Computed values

tetragonal Na$_{2}$Ca$_{5}$O$_{5}$ (No. 139), wavelength: 633, thickness: 10 by DFT-r2SCAN => smallest principal value of ħω_p 0.10 eV, middle principal plasma frequency normalised by the highest 1, transparency bandwidth above the lowest plasmon energy 2.85 eV, reflectivity at 633 nm 19 %, localised surface plasmon Q factor (−ε$_{1}$/ε$_{2}$) for 633 nm light 0.38, lightness L* 40
monoclinic ZrICl (No. 10) by r²SCAN+rVV10 => smallest principal value of ħω_p 0.92 eV, solar-weighted absorptance of a planar surface 52 %, localised surface plasmon Q factor (−ε$_{1}$/ε$_{2}$) for 633 nm light 0.19, reflectivity at 633 nm 50 %, visible light transmittance of a film 10 nm thick 80 %, polarised reflectance contrast ΔR at 633 nm 47 points
orthorhombic TaSe$_{4}$ (No. 66) by DFT-r2SCAN => smallest principal value of ħω_p 1.07 eV, solar-weighted absorptance of a planar surface 72 %, visible light transmittance of a film 200 nm thick 4 %, reflectivity at 633 nm 23 %, localised surface plasmon Q factor (−ε$_{1}$/ε$_{2}$) for 633 nm light 0.00, polarised reflectance contrast ΔR at 633 nm 12 points
trigonal K$_{3}$Au$_{2}$C$_{6}$ (No. 164) by r²SCAN+rVV10 => smallest principal value of ħω_p 0.78 eV, solar-weighted absorptance of a planar surface 66 %, localised surface plasmon Q factor (−ε$_{1}$/ε$_{2}$) for 633 nm light 0.00, reflectivity at 633 nm 5 %
trigonal ThBeSiC$_{2}$ (No. 156), wavelength: 633, thickness: 10 by DFT-r2SCAN => smallest principal value of ħω_p 1.47 eV, reflectivity at 633 nm 37 %, localised surface plasmon Q factor (−ε$_{1}$/ε$_{2}$) for 633 nm light 0.00, lightness L* 70, a* (redness/greenness) -5, CIE 1976 colour parameter b* -7
tetragonal Sr$_{6}$MgCd (No. 123), wavelength: 633, thickness: 10 by DFT-r2SCAN => smallest principal value of ħω_p 3.25 eV, reflectivity at 633 nm 70 %, localised surface plasmon Q factor (−ε$_{1}$/ε$_{2}$) for 633 nm light 1.45, lightness L* 83, a* (redness/greenness) 3, CIE 1976 colour parameter b* 14
half-Heusler MgPtSn, wavelength: 633, thickness: 10 by DFT-PBEsol => smallest principal value of ħω_p 7.21 eV, transparency bandwidth above the lowest plasmon energy 0.00 eV, reflectivity at 633 nm 84 %, localised surface plasmon Q factor (−ε$_{1}$/ε$_{2}$) for 633 nm light 2.85, lightness L* 87, a* (redness/greenness) -2
tetragonal Sc$_{2}$SbO$_{2}$ (No. 139) by r²SCAN+rVV10 => smallest principal value of ħω_p 0.47 eV, solar-weighted absorptance of a planar surface 49 %, localised surface plasmon Q factor (−ε$_{1}$/ε$_{2}$) for 633 nm light 0.00, reflectivity at 633 nm 26 %, visible light transmittance of a film 10 nm thick 65 %, polarised reflectance contrast ΔR at 633 nm 3 points